First-principles data

The reaction CH3* + H* → CH4(g) (recombinative desorption) at two bonded surface atoms (Sc-CH3 and N-H) on otherwise clean GaN(10-10) (1.32 nm² cell) was studied in ωB97M-V//r2SCAN+rVV10 (remark: not checked against measurements), where its ΔE$_{rxn}$ (separated products) equals 0.79 eV.